Calculated properties

formula & case & functional & remark & result \\
\hline
amorphous Ga2O3 & Ga atom (bonded to 4 O at 1.81 to 1.92 Å), defect-free, quenched sample 5 & HSE06 on r2SCAN geometries & such values missed their lab check; a learned potential made the glass; the sign means little, as η is near 1 & gallium-71 quadrupolar coupling C_Q 21.6 MHz \\
amorphous gallium zinc oxide with an atomic Ga:Zn ratio of 1:2 & Ga atom (bonded to 4 O at 1.82 to 1.89 Å), melt-quench model no. 4, without defects & HSE06 on r2SCAN geometries & such values missed their lab check; a learned potential made the glass; the sign means little, as η is near 1 & gallium-71 quadrupolar coupling C_Q 13.3 MHz \\
amorphous gallium zinc oxide with an atomic Ga:Zn ratio of 1:1 & Ga atom (bonded to 4 O; 3.44 Å from the defect) at an O vacancy with one H 2.2 Å away (charge -1; as H on metal; the missing O was bonded to 1 Ga and 3 Zn; the metals nearest to the vacant site are Zn at 1.5 Å, Zn at 1.9 Å, Zn at 2.1 Å, Ga at 2.3 Å and Ga at 3.4 Å) & LAK on r2SCAN geometries & such values missed their lab check; a learned potential made the glass; the structure isn't a minimum in HSE06; metals trap two of the electrons & gallium-71 quadrupolar coupling C_Q 17.0 MHz \\
a-In–Ga–Zn–O with cation ratio In:Ga:Zn = 1:4:1 & Ga atom (bonded to 4 O; 3.98 Å from the defect) at an O vacancy holding one H (charge +1; as H on metal; the missing O was bonded to 1 In, 1 Ga and 1 Zn; nearest metals Ga at 1.9 Å, In at 2.1 Å, Zn at 2.2 Å, Ga at 3.5 Å and Zn at 3.6 Å) & HSE06 on r2SCAN geometries & such values missed their lab check; a learned potential made the glass & gallium-71 quadrupolar coupling C_Q -13.0 MHz \\
amorphous indium gallium oxide with an atomic In:Ga ratio of 1:5 & Ga atom (bonded to 4 O; to 5 O without the defect; 2.26 Å from the defect) at an O vacancy (charge 0; the missing O was bonded to 1 In and 2 Ga; nearest metals Ga at 1.5 Å, In at 1.8 Å, Ga at 2.3 Å, Ga at 3.2 Å and Ga at 3.4 Å) & r2SCAN & such values missed their lab check; a learned potential made the glass & gallium-71 quadrupolar coupling C_Q 22.9 MHz; EFG asymmetry parameter η 0.23 \\
amorphous In-Ga-Zn oxide (In:Ga:Zn = 1:3:2) & Ga atom (bonded to 5 O; 3.06 Å from the defect) at interstitial H (charge -1; as H on metal; nearest metals Ga at 1.6 Å, Zn at 1.8 Å, Ga at 3.1 Å, In at 3.2 Å and Ga at 3.3 Å) & LAK on r2SCAN geometries & such values missed their lab check; a learned potential made the glass; usually not the lowest form at this charge & gallium-71 quadrupolar coupling C_Q -30.1 MHz \\
amorphous Ga-Zn oxide (Ga:Zn = 2:1) & Ga atom (bonded to 4 O; 2.99 Å from the defect) at an O vacancy (charge +2; the missing O was bonded to 2 Ga and 1 Zn; nearest metals Zn at 1.9 Å, Ga at 1.9 Å, Ga at 3.0 Å, Zn at 3.3 Å and Ga at 3.5 Å) & r2SCAN & such values missed their lab check; a learned potential made the glass & gallium-71 quadrupolar coupling C_Q 16.4 MHz; EFG asymmetry parameter η 0.82 \\
amorphous gallium zinc oxide with an atomic Ga:Zn ratio of 5:1 & Ga atom (bonded to 4 O at 1.85 to 1.86 Å), melt-quench model no. 7, without defects & HSE06 on r2SCAN geometries & such values missed their lab check; a learned potential made the glass & gallium-71 quadrupolar coupling C_Q -9.5 MHz \\
a-In–Ga–Zn–O with cation ratio In:Ga:Zn = 2:3:1 & Ga atom (bonded to 4 O; 3.87 Å from the defect) at interstitial H (charge -1; as H on metal; nearest metals In at 1.8 Å, Zn at 1.9 Å, Ga at 2.3 Å, In at 2.6 Å and In at 3.5 Å) & LAK on r2SCAN geometries & such values missed their lab check; a learned potential made the glass; usually not the lowest form at this charge; includes a lasting rearrangement of the glass & gallium-71 quadrupolar coupling C_Q 16.3 MHz \\
InGaZnO$_{4}$ (amorphous, low density, 5.24 g/cm³) & Ga atom (bonded to 4 O; 3.69 Å from the defect) at interstitial H (charge +1; as a hydroxyl; nearest metals Zn at 2.5 Å, Zn at 2.6 Å, Ga at 3.3 Å, Zn at 3.4 Å and In at 3.4 Å) & r2SCAN & such values missed their lab check; a learned potential made the glass; includes a lasting rearrangement of the glass & gallium-71 quadrupolar coupling C_Q -30.0 MHz; EFG asymmetry parameter η 0.48 \\
a-In–Ga–Zn–O with cation ratio In:Ga:Zn = 1:2:1 & Ga atom (bonded to 4 O; 3.46 Å from the defect) at interstitial H (charge -1; as H on metal; nearest metals Zn at 1.6 Å, Zn at 1.8 Å, Zn at 2.9 Å, In at 3.3 Å and Ga at 3.5 Å) & LAK on r2SCAN geometries & such values missed their lab check; a learned potential made the glass; usually not the lowest form at this charge; includes a lasting rearrangement of the glass & gallium-71 quadrupolar coupling C_Q 14.8 MHz \\
amorphous Ga-Zn oxide (Ga:Zn = 1:5) & Ga atom (bonded to 4 O at 1.79 to 1.89 Å), defect-free, quenched sample 4 & r2SCAN & such values missed their lab check; a learned potential made the glass & gallium-71 quadrupolar coupling C_Q -17.1 MHz; EFG asymmetry parameter η 0.73 \\
amorphous indium gallium oxide with an atomic In:Ga ratio of 1:1 & Ga atom (bonded to 6 O at 1.93 to 2.16 Å), melt-quench model no. 5, without defects & HSE06 on r2SCAN geometries & such values missed their lab check; a learned potential made the glass & gallium-71 quadrupolar coupling C_Q 13.5 MHz \\
amorphous indium gallium oxide with an atomic In:Ga ratio of 1:2 & Ga atom (bonded to 5 O; 3.76 Å from the defect) at an O vacancy holding one H (charge -1; as H on metal; the missing O was bonded to 2 In and 1 Ga; nearest metals In at 1.9 Å, In at 1.9 Å, Ga at 1.9 Å, In at 3.3 Å and Ga at 3.5 Å) & HSE06 on r2SCAN geometries & such values missed their lab check; a learned potential made the glass; metals trap two of the electrons, and in HSE06 such forms are almost never as stable as charge +1 & gallium-71 quadrupolar coupling C_Q 22.0 MHz \\
amorphous indium gallium oxide with an atomic In:Ga ratio of 2:1 & Ga atom (bonded to 5 O; 3.63 Å from the defect) at an O vacancy holding one H (charge -1; as H on metal; the missing O was bonded to 2 In and 1 Ga; nearest metals Ga at 1.6 Å, In at 1.9 Å, In at 2.4 Å, In at 3.1 Å and Ga at 3.1 Å) & r2SCAN & such values missed their lab check; a learned potential made the glass; metals trap two of the electrons, and in HSE06 such forms are almost never as stable as charge +1; the sign means little, as η is near 1 & gallium-71 quadrupolar coupling C_Q 21.5 MHz; EFG asymmetry parameter η 0.95 \\
amorphous In-Ga-Zn oxide (In:Ga:Zn = 2:1:3) & Ga atom (bonded to 4 O at 1.84 to 1.91 Å), defect-free, quenched sample 6 & r2SCAN & such values missed their lab check; a learned potential made the glass & gallium-71 quadrupolar coupling C_Q -21.3 MHz; EFG asymmetry parameter η 0.88 \\